Relaxed structures from a DFT study of Si on P's site at the In core of the 30° Shockley partial in InP (F-43m)

They can include metastable forms and reference structures, such as a clean host or a free molecule. Learned potentials proposed many of the starting structures, and made any amorphous part.

The defect in the dipole's cell (In288P287Si, charge -1), relaxed in r2SCAN:
576
Lattice="22.3452 -20.4671 0.9988 21.172 20.4671 -0.9253 0 0 16.707" pbc="T T T"
P 13.005 9.787 -0.405
In 27.547 7.22 -0.256
P 27.511 9.778 -0.256
In 15.429 10.64 -0.274
In 29.906 10.642 -0.34
P 17.893 6.389 -0.227
P 25.141 6.374 -0.196
In 20.312 7.23 -0.192
P 20.282 9.785 -0.206
In 22.695 10.631 -0.202
P 15.462 13.198 -0.248
P 22.698 13.187 -0.161
In 17.882 14.048 -0.17
In 25.102 14.038 -0.197
In 25.219 3.817 -0.136
P 17.969 16.605 -0.075
P 25.132 16.593 -0.112
In 20.386 17.47 -0.053
In 15.859 0.443 0.034
In 22.941 0.413 0.022
P 13.521 -0.479 0.14
In 28.007 -2.986 0.227
In 13.548 -3.034 0.294
Si 32.983 -3.724 0.358
In 11.175 -6.568 0.486
In 32.956 -6.287 0.477
P 11.226 -4.051 0.496
P 8.736 -7.282 0.622
In 6.347 -3.004 0.741
In 35.388 -2.928 0.862
P 6.395 -0.44 0.875
In 4.06 0.472 0.996
P 42.965 -0.438 1.103
In 40.566 0.423 1.17
P 4.408 3.006 1.247
P 35.653 -0.386 1.305
In 6.859 3.837 1.306
P 6.921 6.391 1.421
In 35.925 3.879 1.521
P 9.976 -0.637 1.633
P 35.968 6.436 1.56
In 9.36 7.213 1.617
P 11.892 2.923 1.718
P 33.521 3.122 1.691
In 31.145 7.285 1.704
P 31.129 9.834 1.732
In 11.8 10.675 1.672
In 14.303 3.828 1.844
P 14.245 6.382 1.764
P 28.759 6.389 1.827
P 16.652 9.789 1.824
In 26.309 10.628 1.839
In 28.826 3.826 1.886
P 21.523 6.378 1.903
In 16.668 7.234 1.851
In 23.935 7.224 1.892
P 23.902 9.781 1.883
In 19.07 10.637 1.881
P 19.09 13.194 1.92
P 26.304 13.185 1.876
In 21.502 14.047 1.937
P 31.248 -0.436 1.991
P 19.182 2.976 1.953
P 26.426 2.969 1.956
In 21.596 3.822 1.967
P 21.569 16.605 2.031
In 23.977 17.471 2.002
P 24.174 -0.44 2.107
In 12.245 0.413 2.143
In 19.346 0.427 2.132
In 26.581 0.411 2.067
P 16.945 -0.427 2.184
P 19.529 -17.482 2.301
In 21.933 -16.618 2.252
P 22.005 -14.06 2.337
In 24.42 -13.207 2.342
In 21.996 -6.391 2.338
P 21.925 -3.836 2.261
In 17.101 -2.98 2.298
In 24.342 -2.993 2.266
In 33.513 0.643 2.318
In 17.197 -13.194 2.399
P 17.2 -10.638 2.428
P 24.444 -10.649 2.372
In 19.609 -9.793 2.376
In 26.866 -9.8 2.414
P 19.582 -7.237 2.358
P 26.858 -7.244 2.383
In 14.751 -6.405 2.449
In 29.287 -6.382 2.444
P 14.707 -3.847 2.409
P 29.207 -3.827 2.371
In 31.649 -2.961 2.368
In 9.963 -3.101 2.479
P 31.729 -10.685 2.559
In 12.373 -9.82 2.568
P 12.355 -7.269 2.611
P 34.165 -7.237 2.599
In 7.531 -6.434 2.718
In 36.585 -6.388 2.828
P 7.56 -3.882 2.778
In 7.826 0.433 2.804
P 36.676 -3.83 2.923
In 39.107 -3.01 3.028
P 2.977 -0.436 3.104
P 39.38 -0.457 3.246
In 0.586 0.437 3.164
In 36.99 0.385 3.361
P 8.136 2.932 3.378
P 37.102 2.97 3.579
In 10.593 3.73 3.745
P 10.585 6.311 3.728
In 34.772 7.266 3.666
In 32.378 3.982 3.805
P 32.343 6.515 3.796
In 13.004 7.212 3.837
P 13.01 9.779 3.778
In 29.924 10.658 3.832
In 27.554 7.238 3.916
P 27.522 9.796 3.918
In 15.43 10.643 3.904
P 15.455 13.204 3.929
P 15.526 2.97 3.969
P 30.027 2.984 3.97
In 17.953 3.82 4.026
In 25.218 3.822 4.035
P 17.887 6.376 3.951
P 25.149 6.38 3.977
In 20.306 7.225 3.986
P 20.285 9.783 3.969
In 22.698 10.635 3.974
P 22.714 13.195 4.013
In 17.877 14.045 4.013
In 25.122 14.054 3.979
In 30.119 0.402 4.107
P 22.813 2.971 4.062
P 17.954 16.601 4.12
P 25.193 16.616 4.062
In 20.368 17.466 4.131
P 20.58 -0.437 4.206
P 27.727 -0.446 4.2
In 15.66 0.426 4.235
In 22.976 0.418 4.186
P 23.132 -17.471 4.339
In 25.55 -16.608 4.342
In 20.719 -2.989 4.344
In 18.319 -16.625 4.4
P 25.63 -14.051 4.435
In 20.796 -13.206 4.431
P 23.207 -7.241 4.435
In 18.377 -6.395 4.449
P 18.316 -3.84 4.379
P 25.546 -3.844 4.383
In 27.967 -2.992 4.422
P 13.22 -0.435 4.369
P 18.389 -14.061 4.476
In 28.055 -13.201 4.5
P 20.812 -10.646 4.464
P 28.093 -10.641 4.515
In 16 -9.8 4.527
In 23.227 -9.797 4.456
P 15.974 -7.247 4.52
In 25.629 -6.398 4.458
In 13.475 -2.985 4.475
P 13.6 -10.655 4.624
In 30.523 -9.782 4.624
P 30.537 -7.213 4.561
In 32.965 -6.3 4.649
P 32.986 -3.721 4.56
In 11.113 -6.359 4.672
P 11.057 -3.767 4.689
P 8.731 -7.255 4.797
In 6.434 -2.996 4.908
In 35.452 -2.977 5.017
P 6.74 -0.436 4.998
In 4.294 0.432 5.138
In 33.594 0.646 5.119
P 42.889 -0.441 5.296
In 40.496 0.428 5.377
P 4.447 2.986 5.413
P 35.844 -0.472 5.487
In 6.884 3.823 5.463
P 6.934 6.384 5.583
In 35.949 3.895 5.682
P 35.975 6.447 5.744
In 9.366 7.216 5.784
In 11.799 10.681 5.839
P 11.841 2.888 5.925
P 33.563 3.101 5.861
P 14.232 6.357 5.948
In 31.138 7.297 5.901
P 31.126 9.842 5.913
In 14.275 3.795 6.033
In 28.809 3.841 6.033
P 28.751 6.401 6.002
In 16.658 7.22 6.027
P 16.65 9.779 5.998
In 26.308 10.623 6.015
P 19.189 2.976 6.125
P 26.413 2.974 6.131
In 21.601 3.822 6.142
P 21.525 6.377 6.077
In 23.937 7.222 6.065
P 23.901 9.778 6.058
In 19.071 10.629 6.056
P 19.096 13.186 6.093
P 26.298 13.178 6.058
In 21.508 14.046 6.108
P 31.467 -0.379 6.178
P 21.58 16.604 6.197
In 23.986 17.481 6.16
P 16.966 -0.438 6.279
P 24.143 -0.443 6.302
In 19.361 0.426 6.266
In 26.536 0.418 6.271
In 21.922 -16.614 6.432
P 19.515 -17.478 6.479
P 22.001 -14.055 6.514
In 24.415 -13.195 6.52
P 24.447 -10.638 6.548
P 19.58 -7.236 6.543
In 21.993 -6.393 6.52
P 14.707 -3.857 6.535
P 21.915 -3.838 6.451
P 29.256 -3.808 6.529
In 17.099 -2.989 6.454
In 24.329 -2.993 6.455
In 17.205 -13.19 6.577
P 17.202 -10.634 6.613
In 19.61 -9.792 6.558
In 26.872 -9.79 6.594
P 26.868 -7.231 6.56
In 14.756 -6.412 6.606
In 29.297 -6.37 6.629
In 31.688 -2.907 6.574
In 12.102 0.405 6.565
P 31.73 -10.68 6.733
In 12.373 -9.826 6.704
P 12.358 -7.276 6.699
P 34.162 -7.217 6.776
In 7.526 -6.45 6.906
In 9.927 -3.099 6.918
In 36.595 -6.398 7.018
P 7.529 -3.902 6.998
P 36.648 -3.841 7.132
In 39.084 -2.994 7.21
P 3.009 -0.424 7.192
In 7.683 0.452 7.231
In 0.611 0.438 7.282
P 39.312 -0.44 7.465
In 36.913 0.448 7.609
P 8.091 2.97 7.58
P 9.932 -0.627 7.744
P 37.098 3.007 7.765
In 34.758 7.28 7.844
In 10.562 3.751 7.941
P 10.576 6.327 7.906
P 13.007 9.791 7.949
In 32.364 3.899 7.951
P 32.349 6.457 7.962
In 12.998 7.222 8.011
In 29.906 10.643 8.013
P 15.557 2.972 8.141
P 29.994 3.005 8.127
P 17.895 6.388 8.126
In 27.544 7.225 8.098
P 20.286 9.783 8.147
P 27.51 9.782 8.098
In 15.435 10.636 8.079
P 15.468 13.195 8.107
In 30.179 0.453 8.206
P 22.806 2.97 8.243
In 17.969 3.837 8.197
In 25.214 3.821 8.217
P 25.139 6.377 8.158
In 20.314 7.228 8.161
In 22.698 10.63 8.151
P 22.701 13.186 8.191
In 17.89 14.045 8.184
In 25.105 14.037 8.156
P 25.136 16.593 8.24
P 27.781 -0.431 8.341
P 17.968 16.602 8.279
In 20.388 17.471 8.3
P 20.529 -0.432 8.392
In 15.86 0.441 8.387
In 22.935 0.416 8.375
P 23.14 -17.472 8.504
In 25.561 -16.61 8.501
In 20.695 -2.984 8.524
P 13.522 -0.48 8.493
In 18.327 -16.621 8.585
P 25.633 -14.053 8.6
In 20.798 -13.204 8.611
P 20.819 -10.645 8.641
In 23.233 -9.795 8.636
P 23.216 -7.238 8.612
In 18.361 -6.39 8.629
In 25.637 -6.39 8.636
P 18.288 -3.833 8.56
P 25.573 -3.834 8.551
In 13.548 -3.035 8.648
In 27.998 -2.978 8.588
P 18.392 -14.058 8.655
In 28.062 -13.214 8.667
P 28.094 -10.651 8.69
In 15.982 -9.796 8.706
P 15.953 -7.238 8.701
P 30.53 -7.221 8.743
P 32.976 -3.739 8.724
P 13.572 -10.628 8.802
In 30.522 -9.792 8.803
In 11.175 -6.568 8.839
In 32.955 -6.316 8.838
P 11.226 -4.051 8.849
P 8.736 -7.281 8.975
In 6.35 -3.003 9.093
In 35.415 -2.93 9.21
P 6.396 -0.44 9.228
In 4.062 0.473 9.35
P 42.963 -0.437 9.457
In 40.564 0.423 9.527
P 35.618 -0.395 9.641
P 4.41 3.008 9.601
In 6.86 3.84 9.659
P 6.923 6.395 9.775
In 35.923 3.882 9.875
P 35.966 6.436 9.914
P 9.977 -0.637 9.987
P 33.518 3.126 10.043
In 9.362 7.215 9.97
In 11.799 10.68 10.019
P 11.893 2.922 10.071
P 14.247 6.378 10.113
In 31.143 7.285 10.056
P 31.128 9.834 10.085
In 14.304 3.825 10.195
In 28.821 3.831 10.237
P 28.757 6.393 10.179
In 16.67 7.231 10.204
In 23.934 7.225 10.248
P 16.656 9.786 10.177
P 23.902 9.782 10.238
In 19.074 10.634 10.234
In 26.309 10.63 10.194
P 26.304 13.186 10.231
P 31.258 -0.451 10.327
P 19.181 2.976 10.307
P 26.422 2.972 10.308
In 21.595 3.823 10.323
P 21.523 6.378 10.258
P 19.095 13.191 10.273
In 21.506 14.046 10.289
In 26.57 0.415 10.42
P 21.576 16.604 10.38
In 23.982 17.471 10.354
P 16.944 -0.428 10.539
P 24.167 -0.44 10.459
In 12.245 0.412 10.497
In 19.345 0.427 10.487
In 21.934 -16.618 10.606
P 21.921 -3.836 10.614
In 24.336 -2.992 10.62
P 19.53 -17.482 10.655
P 22.006 -14.059 10.69
In 24.421 -13.207 10.696
P 24.446 -10.648 10.725
In 19.608 -9.794 10.73
P 19.581 -7.238 10.711
P 26.858 -7.243 10.738
In 21.994 -6.391 10.692
P 29.23 -3.832 10.708
In 17.099 -2.981 10.653
In 31.658 -2.951 10.749
In 33.504 0.657 10.695
In 17.197 -13.195 10.753
P 17.2 -10.639 10.781
In 26.869 -9.8 10.771
In 14.75 -6.405 10.802
In 29.285 -6.388 10.817
P 14.705 -3.847 10.763
In 9.963 -3.101 10.832
P 31.729 -10.68 10.915
In 12.372 -9.82 10.922
P 12.354 -7.268 10.964
P 34.163 -7.216 10.957
In 7.532 -6.434 11.072
P 7.561 -3.882 11.132
In 36.597 -6.395 11.185
In 7.826 0.433 11.158
P 36.658 -3.837 11.282
In 39.103 -3.01 11.375
P 2.978 -0.436 11.456
In 0.587 0.438 11.517
P 39.367 -0.459 11.597
In 36.97 0.367 11.717
P 8.136 2.932 11.731
P 37.096 2.957 11.928
In 34.771 7.266 12.02
In 10.593 3.729 12.097
P 10.585 6.309 12.081
P 32.341 6.515 12.149
P 13.011 9.775 12.118
In 32.375 3.983 12.158
In 13.004 7.209 12.183
In 29.923 10.658 12.186
P 15.526 2.97 12.323
P 30.025 2.977 12.31
P 17.887 6.376 12.306
P 25.149 6.381 12.332
In 20.306 7.225 12.341
In 27.554 7.238 12.271
P 20.285 9.782 12.325
P 27.521 9.796 12.273
In 15.43 10.642 12.255
In 22.698 10.635 12.329
P 15.457 13.201 12.285
In 25.122 14.054 12.333
In 30.109 0.395 12.449
P 22.813 2.971 12.417
In 17.953 3.82 12.381
In 25.218 3.822 12.391
P 22.715 13.195 12.368
In 17.879 14.043 12.363
P 25.193 16.616 12.416
P 27.72 -0.452 12.543
In 22.976 0.419 12.542
P 17.962 16.599 12.46
In 20.373 17.465 12.476
P 20.579 -0.437 12.56
In 15.66 0.426 12.59
P 23.132 -17.471 12.692
In 25.551 -16.608 12.696
P 18.315 -3.84 12.734
P 25.552 -3.845 12.725
In 20.718 -2.989 12.699
P 13.22 -0.435 12.723
In 18.313 -16.631 12.752
P 18.386 -14.066 12.828
P 25.629 -14.052 12.788
In 20.793 -13.209 12.784
P 20.811 -10.649 12.816
In 23.226 -9.799 12.81
P 23.206 -7.242 12.788
In 18.377 -6.395 12.803
In 25.628 -6.399 12.816
In 13.474 -2.986 12.83
In 27.977 -2.998 12.774
In 28.054 -13.202 12.855
P 28.093 -10.642 12.87
In 15.999 -9.8 12.881
P 15.973 -7.247 12.873
P 30.537 -7.215 12.924
P 32.98 -3.719 12.88
P 13.599 -10.655 12.977
In 30.523 -9.784 12.986
In 11.113 -6.359 13.026
In 32.962 -6.3 13.024
P 11.057 -3.767 13.044
P 8.731 -7.255 13.151
In 6.434 -2.996 13.262
In 35.448 -2.98 13.393
P 6.74 -0.437 13.351
In 4.294 0.43 13.491
In 33.576 0.645 13.496
P 42.885 -0.441 13.646
In 40.491 0.426 13.729
P 35.829 -0.472 13.849
P 4.446 2.984 13.767
In 6.883 3.82 13.816
P 6.932 6.38 13.937
In 35.949 3.892 14.033
P 35.975 6.444 14.096
In 9.364 7.211 14.138
P 33.561 3.105 14.216
In 11.802 10.669 14.184
P 11.84 2.887 14.279
P 14.23 6.358 14.299
In 31.138 7.296 14.256
P 31.126 9.841 14.267
In 14.273 3.797 14.386
In 28.814 3.832 14.383
P 21.525 6.377 14.433
P 28.753 6.394 14.353
In 16.656 7.221 14.38
In 23.937 7.221 14.42
P 16.647 9.78 14.352
P 23.9 9.778 14.413
In 19.067 10.631 14.41
In 26.308 10.623 14.37
P 19.093 13.188 14.447
P 26.297 13.178 14.413
P 31.439 -0.38 14.506
P 19.189 2.976 14.48
P 26.416 2.97 14.483
In 21.602 3.822 14.497
In 21.505 14.047 14.461
P 21.577 16.605 14.548
In 23.984 17.48 14.513
P 16.967 -0.437 14.634
In 19.362 0.426 14.622
In 26.542 0.412 14.625
P 24.146 -0.445 14.654
P 19.513 -17.48 14.831
In 21.92 -16.615 14.784
P 21.921 -3.838 14.801
In 17.1 -2.989 14.808
In 24.337 -2.996 14.804
P 21.999 -14.056 14.867
In 17.204 -13.191 14.93
In 24.413 -13.197 14.873
P 24.445 -10.64 14.901
In 19.61 -9.792 14.911
P 19.58 -7.236 14.896
P 26.868 -7.233 14.913
In 21.993 -6.393 14.874
P 14.708 -3.857 14.889
P 29.257 -3.804 14.864
In 12.102 0.405 14.919
P 17.201 -10.635 14.966
In 26.869 -9.791 14.95
In 14.756 -6.412 14.96
In 29.298 -6.364 14.998
In 31.706 -2.903 14.952
P 31.73 -10.688 15.089
In 12.373 -9.826 15.058
P 12.358 -7.276 15.053
P 34.164 -7.245 15.127
In 7.525 -6.45 15.261
In 9.926 -3.1 15.272
In 36.584 -6.39 15.37
P 7.528 -3.902 15.353
P 36.672 -3.838 15.486
P 3.008 -0.425 15.545
In 39.093 -2.999 15.551
In 0.609 0.436 15.634
In 7.682 0.45 15.585
P 39.314 -0.443 15.816
P 8.091 2.968 15.934
In 36.917 0.45 15.969
P 9.932 -0.627 16.097
P 37.1 3.011 16.115
In 34.759 7.279 16.197
In 10.561 3.75 16.295
In 32.364 3.899 16.31
P 10.575 6.325 16.26
P 32.351 6.458 16.316
In 12.998 7.221 16.364
P 15.555 2.975 16.496
P 29.995 3.003 16.48
In 30.189 0.45 16.564
P 22.81 2.967 16.597
In 17.968 3.839 16.551
P 20.533 -0.432 16.746
P 27.786 -0.435 16.694
P 23.137 -17.475 16.857
In 18.327 -16.619 16.938
In 25.557 -16.614 16.854
P 18.292 -3.833 16.913
P 25.575 -3.835 16.903
In 20.7 -2.985 16.876
P 18.392 -14.057 17.008
P 25.628 -14.059 16.953
In 20.798 -13.204 16.965
In 28.056 -13.223 17.02
P 28.085 -10.664 17.043
P 20.818 -10.645 16.994
In 23.232 -9.795 16.989
P 23.215 -7.238 16.965
In 18.362 -6.39 16.982
In 25.637 -6.391 16.989
In 15.983 -9.795 17.059
P 15.954 -7.237 17.055
P 30.532 -7.245 17.094
P 13.573 -10.629 17.155
In 30.51 -9.8 17.156
